Calculated properties

* cubic Zr6Cu7Zn16 (Fm-3m, cubic): r2SCAN meta-GGA avg. Bader vol. (Zr) 16.5 Å³, avg. Bader vol. (Cu) 14.3 Å³, avg. Bader vol. (Zn) 14.5 Å³
* Li2B10H10 (P6422): r²SCAN with spin–orbit coupling spin-splitting energy ΔE (VB) 0.00 meV, magnitude of the conduction-band spin splitting 0.00 meV
* rhombohedral TiNb2Se2S4 (R3m, rhombohedral): r²SCAN+rVV10 elastic stiffness constant C11 166 GPa, elastic stiffness constant C12 59.8 GPa, elastic stiffness constant C13 8.6 GPa, elastic stiffness constant C33 46.0 GPa, elastic stiffness constant C44 7.9 GPa, elastic stiffness constant C14 1.0 GPa
* NiFeCrO4 (P4122): r²SCAN+U volume 10.2 A^3/atom
* tetragonal Ni6ZnGa (P4/mmm, tetragonal): r2SCAN meta-GGA real part of the relative permittivity at 633 nm -12, ε_2 at 633 nm 22
* β-SnSe (Cmcm): r²SCAN+rVV10 m*_DOS,h 0.24 m0, effective valence band density of states (300 K) 2.9e+18 cm^-3, VB1–VB2 splitting 0.94 eV
* wurtzite-derived Mg2PN3: r2SCAN meta-GGA elastic stiffness constant C44 139 GPa, elastic stiffness constant C55 111 GPa, elastic stiffness constant C66 76.6 GPa
* monoclinic LaTa3O9 (C2/m, monoclinic): r2SCAN meta-GGA K_0 221 GPa
* tetragonal Ti2NbNi (P4/mmm, tetragonal): r2SCAN meta-GGA average QTAIM charge of Ti 1.05 e, average QTAIM charge of Nb -0.70 e, average QTAIM charge of Ni -1.39 e
* hexagonal RbSrBO3 (P63/mmc, hexagonal): r2SCAN meta-GGA conduction-band effective mass parallel to the ab plane 0.65 m0, effective mass of electrons along the crystallographic c axis 0.34 m0
* monoclinic Ca3Ni4In2 (C2/m, monoclinic): r2SCAN meta-GGA resistivity–mean free path product along the worst axis 31.5 ×10⁻¹⁶ Ω m²
* monoclinic Mg2ScO2(PO4) (C2/c, monoclinic): r²SCAN shifted to the HSE06 gap direct optical absorption onset E_onset at 1 μm⁻¹ 6.64 eV, calculated offset of the absorption onset above the band gap 0.14 eV, direct optical absorption onset E_onset at 10 μm⁻¹ 6.82 eV, linear absorption coefficient (direct transitions, 589 nm) 0.00 per μm, photovoltaic efficiency limit of a 0.5 μm film from direct optical transitions 0.0 %